| compound | space group | functional | κL along the highest-κ direction at room temperature (r2SCAN, BTE) [W m-1 K-1] |
|---|---|---|---|
| AgHg2AlTe4 | I-42m | r2SCAN | 0.71 |